B-Ta2O5 (space group C2/c, #15), Ti substitutional on Ta (Ti_Ta), under the most favourable growth conditions for the dopant, Δμ_Ti = -7.8 eV and Δμ_Ta = -8.07 eV relative to the elemental phases by r2SCAN with HSE06 band edges (remark: not checked against measurements) → energy of formation for net charge -1 with the electron chemical potential at the VBM 2.93 eV, energy of formation for net charge -2 with the electron chemical potential at the VBM 7.31 eV, defect formation energy at mid-gap 0.56 eV
rutile GeO2 (space group P42/mnm), Sn on Ge's site, in the growth that favours it most, with chemical potentials relative to the elements of -0.16 eV for Sn and 0 eV for Ge by r2SCAN with HSE06 band edges (remark: not checked against measurements) → energy of formation for net charge 0 with the electron chemical potential at the VBM 0.65 eV, defect formation energy at mid-gap 0.65 eV
ZnInGaO4 (space group R3m, #160), P substitutional on O (P_O), substitutional 3a site bonded to 3 Ga, mean bond length at the site 1.91 Å, chemical-potential limit that minimises the formation energy, μ_P − μ_P(elemental) = -1.35 eV, μ_O − μ_O(elemental) = -3.07 eV by r2SCAN with HSE06 band edges (remark: a lower state may be missing; an unsure finite-size correction; not checked against measurements) → energy of formation for net charge +5 with the electron chemical potential at the VBM -5.99 eV, energy of formation for net charge +3 with the electron chemical potential at the VBM -2.47 eV
ordered Sc0.125Al0.875N (space group Cm, #8), H substitutional on N (H_N), chemically ordered alloy, 4b position with a first shell of 3 Al and 1 Sc at a mean radius of 1.91 Å, growth most favourable to this defect, μ − μ_element = -0.71 eV for H and -3.05 eV for N by r2SCAN with HSE06 band edges (remark: the host itself is unstable; the chemical potentials are unsure; an unsure finite-size correction; not checked against measurements) → energy of formation for net charge -3 with the electron chemical potential at the VBM 17.65 eV
h-BN (space group P63/mmc, #194), As substitutional on B (As_B), under the most favourable growth conditions for the dopant, Δμ_As = 0 eV and Δμ_B = -1.77 eV relative to the elemental phases by r2SCAN+rVV10 with HSE06 band edges (remark: not converged with the cell's size; an unsure finite-size correction; not checked against measurements) → energy of formation for net charge +2 with the electron chemical potential at the VBM 2.08 eV
polar orthorhombic ZrO2, Ru substitutional on Zr (Ru_Zr), under the most favourable growth conditions for the dopant, Δμ_Ru = 0 eV and Δμ_Zr = -7.6 eV relative to the elemental phases by r2SCAN with HSE06 band edges (remark: not checked against measurements) → energy of formation for net charge +3 with the electron chemical potential at the VBM -2.23 eV, energy of formation for net charge +2 with the electron chemical potential at the VBM -1.72 eV, energy of formation for net charge +1 with the electron chemical potential at the VBM -0.75 eV, energy of formation for net charge 0 with the electron chemical potential at the VBM 1.46 eV, energy of formation for net charge -1 with the electron chemical potential at the VBM 4.32 eV, energy of formation for net charge -2 with the electron chemical potential at the VBM 8.08 eV
ferroelectric orthorhombic HfO2, Au substitutional on Hf (Au_Hf), chemical potentials referenced to the elemental phases by HSE06 hybrid DFT (remark: a hybrid suits this metal reservoir poorly; not checked against measurements) → energy of formation for net charge -3 with the electron chemical potential at the VBM 21.27 eV
1T-HfS2 (space group P-3m1), interstitial Zn, in the growth that favours it most, with chemical potentials relative to the elements of -0.1 eV for Zn by r2SCAN+rVV10 with HSE06 band edges (remark: a lower state may be missing; not checked against measurements) → energy of formation for net charge +2 with the electron chemical potential at the VBM -2.46 eV, defect formation energy at mid-gap -0.61 eV
alpha-Si3N4 (space group P31c), Cd on Si's site, on the 6c site with 4 N neighbours at a mean 1.73 Å, in the growth that favours it most, with chemical potentials relative to the elements of 0 eV for Cd and -1.6 eV for Si by r2SCAN with HSE06 band edges (remark: not converged with the cell's size; not checked against measurements) → energy of formation for net charge 0 with the electron chemical potential at the VBM 7.38 eV, energy of formation for net charge -2 with the electron chemical potential at the VBM 10.27 eV, defect formation energy at mid-gap 4.14 eV
Zn2SnO4 (space group P4122), interstitial K, in the growth that favours it most, with chemical potentials relative to the elements of -1.5 eV for K by r2SCAN with HSE06 band edges (remark: a lower state may be missing; not checked against measurements) → energy of formation for net charge +1 with the electron chemical potential at the VBM 0.80 eV, defect formation energy at mid-gap 2.43 eV
2H-MoS2 (space group P63/mmc), interstitial Al, in the growth that favours it most, with chemical potentials relative to the elements of -1.21 eV for Al by r2SCAN+rVV10 with HSE06 band edges (remark: a lower state may be missing; not checked against measurements) → energy of formation for net charge +3 with the electron chemical potential at the VBM 1.08 eV, energy of formation for net charge +2 with the electron chemical potential at the VBM 1.23 eV, energy of formation for net charge +1 with the electron chemical potential at the VBM 1.69 eV, defect formation energy at mid-gap 2.43 eV
2H-WS2 (space group P63/mmc, #194), Cr interstitial defect (Cr_i), best-case growth conditions for incorporation, μ_Cr = -0.61 eV with the elemental standard state as zero by r2SCAN+rVV10 with HSE06 band edges (remark: a lower state may be missing; not checked against measurements) → energy of formation for net charge +2 with the electron chemical potential at the VBM 1.38 eV, energy of formation for net charge +1 with the electron chemical potential at the VBM 1.44 eV, defect formation energy at mid-gap 2.23 eV
As2Se3 (space group C2/m, #12), F interstitial defect (F_i), best-case growth conditions for incorporation, μ_F = -2.97 eV with the elemental standard state as zero by r2SCAN+rVV10 with HSE06 band edges (remark: a lower state may be missing; not checked against measurements) → energy of formation for net charge +1 with the electron chemical potential at the VBM 0.87 eV, energy of formation for net charge 0 with the electron chemical potential at the VBM 1.57 eV, energy of formation for net charge -1 with the electron chemical potential at the VBM 1.65 eV, defect formation energy at mid-gap 1.12 eV
AlSb (space group F-43m, #216), B substitutional on Al (B_Al), under the most favourable growth conditions for the dopant, Δμ_B = 0 eV and Δμ_Al = -0.48 eV relative to the elemental phases by r2SCAN+rVV10 with HSE06 band edges (remark: not checked against measurements) → energy of formation for net charge 0 with the electron chemical potential at the VBM 1.61 eV, energy of formation for net charge -2 with the electron chemical potential at the VBM 5.50 eV, defect formation energy at mid-gap 1.61 eV
ordered Hf0.5Zr0.5O2 (space group P-1, #2), Na substitutional on Zr (Na_Zr), ordered phase of the alloy, optimal growth conditions for incorporation, chemical potentials of -2.29 eV (Na) and -9.04 eV (Zr) relative to their elemental references by r2SCAN with HSE06 band edges (remark: not checked against measurements) → energy of formation for net charge -1 with the electron chemical potential at the VBM 6.02 eV
α-Ga2O3, Mo interstitial defect (Mo_i), best-case growth conditions for incorporation, μ_Mo = -0.09 eV with the elemental standard state as zero by r2SCAN with HSE06 band edges (remark: a lower state may be missing; not checked against measurements) → energy of formation for net charge +2 with the electron chemical potential at the VBM -1.84 eV